First-principles data

## SrGa2GeSiO8 (P21/c, #14)
r²SCAN results
electronic contribution to the dielectric constant from r2SCAN: 2.78

## sodium thallium bromide NaTlBr4 (P212121, #19)
r²SCAN results
electronic contribution to the dielectric constant from r2SCAN: 3.85